Formula; System; Theory; Remark; E_th (thermochemical, 0 K) [eV]
AlI₂⁺ + I + 2e⁻ channel in electron ionization of gaseous AlI₃; -; ωB97M-V//ωB97X-D3(BJ); not checked against measurements; 10.45
gas-phase ion-pair formation e⁻ + ZnCl(Me-amd) → ZnCl⁻ + Me-amd⁺ (rearranged) + e⁻; Me-amd: N,N'-dimethylacetamidinato; ωB97M-V//ωB97X-D3(BJ); not checked against measurements; 9.72
dissociative attachment process e + CFCl₂I → Cl⁻ + CFClI in the gas phase; -; B2GP-PLYP-D3(BJ)//ωB97X-D3(BJ); not checked against measurements; -0.45
formation of the GaBr₂(C₂H₄)⁺/Br⁻ ion pair in electron collisions with free GaBr₃(C₂H₄) molecules; -; CCSD(T)//ωB97X-D3(BJ); not checked against measurements; 7.19